DFT results

compound	case	method	remark	result
germanium (100)-(2×1) surface with one OH group and one hydrogen atom per dimer and the groups lined up on one side of the row	band of the rock of CH3 bonded to Si (the highest in wavenumber of 3 such; 3 modes per cell) at the reacting site after the step O-H* + SiMe3(NMe2) → O-SiMe3* + HNMe2, cell area 1.3 nm²	r²SCAN+rVV10	not checked against measurements; this method's intensities are noisy on Si and Ge, and weak ones by twofold or more; the product may have lower forms	infrared intensity (per cell, field normal to the surface) 18 km/mol
the gas-phase reaction Se(NiPr2)2 → Se(NHiPr)(NiPr2) + propene	-	ωB97M-V//PBE0-D3(BJ)	not checked against measurements	reaction enthalpy at 298 K 58.7 kJ/mol; Gibbs energy of reaction at 298 K and 1 bar 1 kJ/mol; Gibbs energy of reaction at 500 K and 1 bar -38 kJ/mol; Gibbs energy of reaction at 700 K and 1 bar -77 kJ/mol
dissociation of SiHF3* into SiHF2* and F* on Si-terminated hexagonal MoSi2(10-11)	-	harmonic transition-state theory on r²SCAN+rVV10//rev-vdW-DF2	the same calculation in rev-vdW-DF2 missed its lab check on barriers; the surface itself rearranges; a pose with a barely broken bond is lower	log10 of the backward rate constant in s⁻¹ (300 °C, per site at unit coverages) 2.5
amorphous Si3N4 with surface densities of 4.3 NH2 and 4.3 NH per nm²	tetrakis(dimethylamido)molybdenum adsorbed on a full inhibitor layer of acetylacetone (enol) (bound by Hacac + NH2* → C5H7O2* + NH3; 3.4 per nm²), less one molecule per cell,, 1.16 nm² supercell	rev-vdW-DF2//r²SCAN+rVV10	not checked against measurements; one patch of a glass that a learned potential made; the slab has a lower form	molecular adsorption energy (negative if bound) -0.99 eV
the reaction Rh(MeCp)(chd)* → Rh(chd)* + (MeCp)* on Rh(211)	chd: 1,3-cyclohexadiene	harmonic transition-state theory on rev-vdW-DF2	this method missed its lab check on barriers; no saddle, as the path falls straight to the products	log10 of the forward rate constant in s⁻¹ (200 °C) 12.2; log10 of the forward rate constant in s⁻¹ (300 °C) 12.4; log10 of the forward rate constant in s⁻¹ (400 °C) 12.5; log10 of the backward rate constant in s⁻¹ (300 °C, per site at unit coverages) -5.3; log10 of the reaction probability per collision from the gas (300 °C) 0.0
TaI5* + H* → TaI4* + HI* on Si-terminated TaSi2(10-12)	-	RPBE//rev-vdW-DF2	the barrier may be far too high, as the path may not begin at the reactant's lowest pose; only an estimate, as no saddle converged	activation barrier from the separately adsorbed reactants 2.32 eV
adsorbate-free W(110) surface	ordered monolayer of the thiol C12H10S (R-SH → RS* + ½ H2, R = biphenyl-4-yl), coverage 4.04 molecules nm⁻², 2 per surface cell	optB88-vdW on rev-vdW-DF2 geometries	this kind of calculation missed its lab check; such changes were mostly too negative; noisy by about 0.05 eV	change in work function on coating -1.62 eV
SiH2F* → SiH2* + F* on C49 TiSi2(021) (Si-terminated, a < c < b setting)	-	harmonic transition-state theory on r²SCAN+rVV10//rev-vdW-DF2	the same calculation in rev-vdW-DF2 missed its lab check on barriers	log10 of the forward rate constant in s⁻¹ (200 °C) 3.2; log10 of the forward rate constant in s⁻¹ (300 °C) 4.8; log10 of the forward rate constant in s⁻¹ (400 °C) 5.9; log10 of the backward rate constant in s⁻¹ (300 °C, per site at unit coverages) 4.6